First-principles data

[PBEsol] SiO2(101) (α-cristobalite, 4.9 single silanols/nm²), band of the O-H stretch of hydrogen-bonded OH bonded to Si (the lower in wavenumber of 2 such; one mode per cell) at the reacting site after the step O-H* + SiMe3(OMe) → O-SiMe2(OMe)* + CH4, in-plane cell area of 1.6 nm² (remark: not checked against measurements; the product may have lower forms; rough, from few k-points): infrared band strength per cell, summed over the two in-plane axes = 1100 km/mol
[rev-vdW-DF2] Si(100)-(2×1) surface made up of H–Si–Si–NH2 dimers with all NH2 groups on one side of the row, band of the rock of CH3 bonded to N (mixed with the rock of CH3 bonded to C; rock of CH2 bonded to C and N; the higher in wavenumber of 2 such; 3 modes per cell) at the reacting site after the step N-H* + Hf(NEtMe)4 → N-Hf(NEtMe)3* + HNEtMe, in-plane cell area of 1.2 nm² (remark: not checked against measurements; the product may have lower forms): surface-normal component of the infrared intensity per cell = 8.4 km/mol
[r²SCAN+rVV10] clean Mo(110), band of the rock of CH3 bonded to Si (mixed with the rock of CH3 bonded to Mo and Si; the lower in wavenumber of 2 such; one mode per cell) at the reacting site after the step SiHMe3 → SiMe3* + H*, in-plane cell area of 1.1 nm² (remark: not checked against measurements; the product may have lower forms): surface-normal component of the infrared intensity per cell = 0.6 km/mol
[rev-vdW-DF2] bare α-Al2O3(0001), band of the antisymmetric Si-C stretch of CH3 bonded to Si (mixed with the rock of CH3 bonded to Si; one mode per cell) at the reacting site after the step SiMe3Cl → SiMe3* + Cl*, 1.4 nm² cell (remark: not checked against measurements; other bonds also changed, which the equation doesn't show; the product may have lower forms): surface-normal component of the infrared intensity per cell = 0.4 km/mol
[r²SCAN+rVV10] hydroxylated m-HfO2(-111) with 2.3 terminal and 2.3 bridging OH groups per nm², band of the Hf-O stretch of OH bonded to Ga and Hf (mixed with the Ga-O stretch of OH bonded to Ga and Hf; one mode per cell) at the reacting site after the step O-H* + GaEt3 → O-GaEt2* + C2H6, in-plane cell area of 1.3 nm² (remark: not checked against measurements; the product may have lower forms; less sure, as it couples to atoms that were held): surface-normal component of the infrared intensity per cell = 6.8 km/mol
[PBEsol] β-Si3N4(0001) covered with NH2 (6.0 nm⁻²) and NH (6.0 nm⁻²), band of the C-C stretch of CH2 bonded to two C (mixed with the bend of CH bonded to two C and Ru; C-C stretch of CH bonded to two C and Ru; one mode per cell) at the reacting site after the step Ru(chd)(CO)3 → Ru(chd)(CO)2* + CO (chd = 1,3-cyclohexadiene), in-plane cell area of 1.5 nm² (remark: not checked against measurements; the product may have lower forms): surface-normal component of the infrared intensity per cell = 0.1 km/mol
[rev-vdW-DF2] bare Ru(0001), band of the rock of CH3 bonded to N (mixed with the antisymmetric N-C stretch of CH3 bonded to N; the 3rd highest in wavenumber of 3 such; 2 modes per cell) at the reacting site before the step NMe2* → NMe* + CH3* (earlier: NMe2 is adsorbed alone), 1.0 nm² cell (remark: not checked against measurements): surface-normal component of the infrared intensity per cell = 0.0 km/mol